DFT results

When the half-Heusler TiFeSb(111) surface is calculated with r2SCAN, the E$_{surf}$ is 1.65 J/m².

We ran r2SCAN on Pr$_{2}$Zn$_{3}$Ge$_{6}$ (Cmcm) and found that its shear modulus of elasticity is 52 GPa and its Young modulus is 129 GPa.

We ran r2SCAN on the ScPtZn$_{2}$(021) surface (Pmmn) and found that its electron work function is 4.15 eV.

When SnGeTe$_{3}$ (P2$_{1}$/c) is calculated with r2SCAN, the atomic volume is 35.1 Å³/atom.

When the point defect Cl$_{i}$ in Ba$_{2}$Sc$_{2}$O$_{5}$ (Pbam) is calculated with r2SCAN (remark: with one O atom pushed out of its site, may include the filling of a band, with the framework broken), the Cl binding energy (one added atom) is -0.39 eV.

We ran r2SCAN on a dilute H impurity in HfZr$_{4}$N$_{6}$ (Cmcm) and found that its E$_{sol}$(H_N) is 1.31 eV, its enthalpy of solution of H substituting for N at the solubility limit is 1.44 eV and its ΔV per H-for-N substitution is 0.4 Å^3.

When Zr5Al (Cmmm) is calculated with r2SCAN, the calculated density is 6.12 g/cc, the energy above the convex hull of competing phases is 37 meV atom⁻¹, the cohesive energy (E$_{coh}$) is 5.51 eV per atom and the N(E$_{F}$) is 1.12 per eV per atom.

We ran r2SCAN on the Lu$_{7}$Ru$_{2}$S$_{2}$(013) surface (Imm2) and found that its E$_{surf}$ is 0.99 J/m².

When LaPr$_{3}$Co$_{8}$Sb$_{8}$ (P4/mmm) is calculated with r2SCAN (remark: 4f levels left out), the theoretical VBM–CBM gap is 0.00 eV.

When Cu$_{2}$GeSe$_{2}$S (Cc) is calculated with r2SCAN, the B$_{0}$ is 72 GPa.

When SrTmF$_{5}$ (C2/c) is calculated with r2SCAN (remark: 4f moments left out), the magnetic moment per atom is 0.00 μB per atom.

We ran r2SCAN, against HSE06's band edges on Pd on Al's site in InAl3P4 (P-43m) and found that its defect donor level below the conduction band edge is 1.75 eV, its acceptor level position above E$_{v}$ is 1.16 eV and its deepest defect transition level, from the nearer of the VBM and CBM is 1.16 eV.

When Zn$_{2}$BeO$_{3}$ (Cmc2$_{1}$) is calculated with r2SCAN+rVV10, averaged at 300 K, the average hole effective mass is 1.72 mₑ.

When AuCu3-type MgPd$_{3}$ is calculated with r2SCAN, the calculated density is 9.39 g/cc, the energy above the convex hull of competing phases is 8 meV atom⁻¹, the cohesive energy (E$_{coh}$) is 3.96 eV per atom and the N(E$_{F}$) is 0.92 per eV per atom.

We ran r2SCAN+rVV10 on the Pb$_{3}$Bi$_{2}$Te$_{6}$(0001) surface (R$\bar{3}$m) and found that its E$_{surf}$ is 0.15 J/m².

When ZnAlON (Pmn2$_{1}$) is calculated with r2SCAN, the magnetic moment per atom is 0.00 μB per atom.